Calculated properties

BaMgAsH (11-20) surface [P3m1], 9.0 Å film by HSE06 => electron affinity 2.11 eV
ScCuSe2 [P-3m1] by LDA => volume per atom 18.3 Å3/atom
InAl2P2As (010) surface [Cm], 10.0 Å film by PBEsol => electron affinity 4.50 eV
Ba2Pd6GaAs (10-10) surface [R-3m], 7.6 Å film by PET-MAD-S 1.6 (machine-learned potential) => surface energy per unit area 1.00 J m⁻²
Ca5Bi3O [Fmmm], Ge_Bi (9-fold site), 1 in 12 by PBEsol => lattice parameter along the a axis 11.41 Å, lattice parameter b 11.84 Å, unit-cell parameter c 14.54 Å, average bond length at the dopant site (9 nearest neighbors) 3.173 Å, change in cell volume per atom -1.400 %
Cr3Fe3GeAs2 (10-10) surface [P-62m], 15.3 Å film by HSE06 => calculated band gap Eg 0.00 eV
Cu2NiAl3 [P4/mmm] by r2SCAN (remark: doubtful: the k-mesh, or the interpolation on it, may be too coarse) => lattice parameter along the a axis 2.902 Å, unit-cell parameter c 8.875 Å, Ni–neighbour distance averaged over the 8 closest atoms 2.476 Å
Fr2RbNbTe4 [I-42m] by r2SCAN => volume per atom 49.1 Å3/atom